Q: What does PBEsol (partly with r²SCAN force constants) + T-matrix and Boltzmann transport give for a fluorine interstitial in beta-SiC (charge -1, no free-carrier scattering, 1e20 defects/cm³) (remark: the same calculation in r2SCAN missed its lab check on dopants that give free carriers; the defect's scattering is probably a little low; may not be converged in the phonon mesh)?
A: The phonon thermal conductivity at 300 K including only the defect's force-constant perturbation and not its mass is 343 W/mK.